First-principles data

We ran r2SCAN meta-GGA on a Cu Σ3(111) grain boundary with a vacancy at the loose site and substitutional S at the tight site (4-fold supercell) and found that its grain boundary expansion is 0.954 Å and its specific resistance AR is 0.755 fΩ m².